DFT results

amorphous InGaZnO4 generated with a cooling rate of 270 K/ps, In atom (bonded to 6 O; 3.42 Å from the defect) at interstitial H (charge -1; as a hydroxyl; nearest metals In at 2.6 Å, In at 2.7 Å, Ga at 2.8 Å, In at 2.8 Å and In at 3.0 Å)
functional: r2SCAN
remark: not checked against measurements; a learned potential made the glass; metals trap two of the electrons, and in HSE06 such forms are almost never as stable as charge +1; includes a lasting rearrangement of the glass; without the cell's charged background, about 0.2 eV higher per unit of positive charge; with the core hole its sign may differ
initial-state In 1s core-level binding energy shift relative to the In average in the defect-free film: 0.24 eV
initial-state In 1s core-level binding energy shift relative to the same atom in the defect-free structure: 0.29 eV

amorphous InGaZnO_x (In/Ga/Zn molar ratio 3/1/1), In atom (bonded to 6 O; 3.89 Å from the defect) at an O vacancy (charge +2; the missing O was bonded to 3 In; nearest metals In at 2.1 Å, In at 2.2 Å, In at 2.3 Å, In at 3.2 Å and In at 3.3 Å)
functional: r2SCAN
remark: not checked against measurements; a learned potential made the glass; without the cell's charged background, about 0.2 eV higher per unit of positive charge; with the core hole its sign may differ
initial-state In 1s core-level binding energy shift relative to the In average in the defect-free film: 0.26 eV
initial-state In 1s core-level binding energy shift relative to the same atom in the defect-free structure: 0.42 eV